Calculated properties

cubic iridium (Ir) (#225) (under a constant hydrostatic tension of 2 GPa, in tension along [100], other stresses relaxed, stress and strain counted from the hydrostatic state) was studied in DFT (r2SCAN) (remark: past the first instability in r2SCAN), where its interatomic distance for the most elongated Ir–Ir neighbor pair under 27.5% tensile strain equals 3.056 angstrom and its interatomic distance for the most elongated Ir–Ir neighbor pair under 30% tensile strain equals 3.091 angstrom.